Ca_Ba in KBaSb (P63/mmc) (substitution level 1/12) was studied in r2SCAN, where its lattice constant a equals 5.998 Å, its lattice constant c equals 7.422 Å, its mean distance from the doped site to its 11 nearest neighbours equals 3.668 Å and its change in volume per atom equals -1.431 %.
Within r2SCAN, Li_Pd (14-fold site) in Mg2Pd5P2 (P4/mmm) (substitution level 1/20) is found to have a substitution energy of 0.32 eV.
A film, in (100) orientation, of Co2N (t ≈ 8 Å, outermost Co atoms replaced with Ir) was studied in vdW-DF3-opt2, where its theoretical band gap equals 0.00 eV.
CrSbS3(001) surface (Pnma) (film 18.8 angstroms in thickness) was studied in HSE12, where its electron affinity equals 3.97 eV.
Within HSE06, CaY3(10-11) surface (P63/mmc) (film 8.5 angstroms in thickness) is found to have a density of states within about 0.2 eV of the Fermi level of 1.516 states/eV per atom.
Within WC, Vac_B (q = 0) (site 1 of 3) in BaYB12 (P4/mmm) (28-site supercell, all Δμ = 0 relative to the elemental phases) (remark: doubtful: it includes the strain energy of another functional's geometry) is found to have a defect formation energy of 4.34 eV.
Within r2SCAN, Vac_Cu (q = 0) (site 3 of 3) in Sr2LaCu9 (C2/m) (36-atom supercell) is found to have a mean outward shift of the defect site's first shell of neighbours of 0.096 Å and a largest shift of a host atom of 0.280 Å.
Within r2SCAN, CdSe(001) surface (P42/mnm) (film 8.6 angstroms in thickness) is found to have a surface energy of 0.38 J/m².
Within r²SCAN+D3(BJ), a sheet of HfTiS2Se2 (Pm) (3 layers) is found to have an ionization potential of 5.79 eV.
Ba3Ga2Ge2(010) surface (Immm) (film 5.0 angstroms in thickness) was studied in r2SCAN, where its work function equals 2.31 eV.
Ag2Sn3Se8 (C2/m) was studied in BEEF-vdW, where its theoretical gap between filled and empty levels equals 0.000 eV.
A film, in (110) orientation, of PtNiAl2 (thickness ≈ 8 Å) was studied in HSE06, where its work function equals 4.87 eV.